According to r²SCAN+rVV10, SnS-structured monolayer PbSnSeTe with Sn and Te uppermost and Pb and Se lowermost (coherent reversal path at constant lattice, transition-state structure) (remark: not checked against measurements) has a Pb-Te distance (Pb with 5 neighbors) of 2.96 Å, a shortest Pb-Se distance (Pb with 5 neighbors) of 3.04 Å, a longest Pb-Se distance (Pb with 5 neighbors) of 3.27 Å, a Sn-Se distance (Sn with 5 neighbors) of 2.70 Å, a shortest Sn-Te distance (Sn with 5 neighbors) of 3.10 Å and a longest Sn-Te distance (Sn with 5 neighbors) of 3.22 Å.